Computed values

Formula  Case  Theory  Remark  log10 of the frequency factor for reaction of the adsorbed molecule in s⁻¹ at 250 °C  Decadic logarithm of the rate coefficient in s⁻¹ for reaction out of the adsorbed state at 250 °C
bare Ru(10-10)  reaction [C6H5N]H* + Ru(EtCp)2 → [C6H5N]Ru(EtCp)* + EtCpH (Ru(EtCp)2 = bis(ethylcyclopentadienyl)ruthenium) at a full inhibitor layer of aniline (bound by aniline → C6H6N* + ½ H2; 3.3 per nm²), 0.92 nm² cell, gas at 10 Pa  transition-state theory on r2SCAN+rVV10  not checked against measurements; a spectator ligand has slipped on or left its metal; an unconfirmed saddle; crowded by its periodic images; r2SCAN+rVV10's magnetism here may be an artefact; with estimated vibrations  13.6  -16.7
bare Cu(111)  reaction HfCp(OMe)3 → Hf(C5H5)(OMe)2* + OMe* (HfCp(OMe)3 = (cyclopentadienyl)trimethoxohafnium) at a full inhibitor layer of aniline (bound by aniline → C6H6N* + ½ H2; 5.4 per nm²), less one molecule per cell,, 1.48 nm² cell, gas at 10 Pa  transition-state theory on r2SCAN+rVV10  not checked against measurements; a structure isn't fully relaxed; from a constrained structure, not a true saddle; with estimated vibrations  10.5  -16.4
aminated m-HfO2(001) with 3.8 bridging NH2/nm² and 3.8 bridging OH/nm²  reaction N-H* + HfCl4 → N-HfCl3* + HCl at a full inhibitor layer of butanethiol (bound by BuSH + NH2* → C4H9S* + NH3; 3.8 per nm²), less one molecule per cell,, 10 Pa gas pressure, 1.06 nm² cell  transition-state theory on r2SCAN+rVV10  not checked against measurements; an unconfirmed saddle; the slab has a lower form; with estimated vibrations  13.1  -8.4
bare tungsten(110)  reaction [C5H14NSi]* + Al(iBu)3 → iBu* + [C5H14NSi]Al(iBu)2* (Al(iBu)3 = triisobutylaluminium) at a full inhibitor layer of (dimethylamino)trimethylsilane (bound by SiMe3(NMe2) → SiC5H14N* + ½ H2; 2.0 per nm²), 10 Pa gas pressure, 1.48 nm² cell  transition-state theory on r2SCAN+rVV10  not checked against measurements; with estimated vibrations  11.8  -13.2